Within r2SCAN+rVV10, cubic perovskite CaNiH3 is found to have an E_form of -0.5 eV per atom. LiYPtSb (space group F-43m) was studied in DFT-r2SCAN, where its E_form equals -0.8 eV per atom. KIr2BeB (space group I4mm) was studied in DFT-r2SCAN, where its E_form equals -0.3 eV per atom. CuAlS2 (space group Pmc21) was studied in r2SCAN+rVV10, where its E_form equals -1.0 eV per atom. Within r2SCAN+rVV10, CaGaI3 (space group Cmcm) is found to have an E_form of -1.2 eV per atom. MgTlBi (space group Pnma) was studied in DFT-r2SCAN, where its E_form equals -0.2 eV per atom. Within DFT-r2SCAN, YAlSi (space group Cmcm) is found to have an E_form of -0.7 eV per atom. Within HSE06+D3, KLiO (space group P4/nmm) is found to have an E_form of -1.6 eV per atom. Ti2GaC MAX phase (space group P6_3/mmc) was studied in DFT-r2SCAN, where its E_form equals -0.9 eV per atom. Y3Sn (space group Pm-3m) was studied in DFT-PBE, where its E_form equals -0.4 eV per atom. Within DFT-r2SCAN, Gd3YO6 (space group R-3) is found to have an E_form of -3.7 eV per atom. Within DFT-r2SCAN, VWSi4 (space group F222) is found to have an E_form of -0.3 eV per atom. Within DFT-r2SCAN, Hg2(SO3)(SO4) (space group Pm) is found to have an E_form of -1.0 eV per atom. LiLuO2 (space group Pnma) was studied in DFT-r2SCAN, where its E_form equals -3.2 eV per atom. Within DFT-PBE, CsCeRh5As2 (space group P4/mmm) is found to have an E_form of -0.6 eV per atom. LaMgSn (space group Pnma) was studied in DFT-r2SCAN, where its E_form equals -0.7 eV per atom.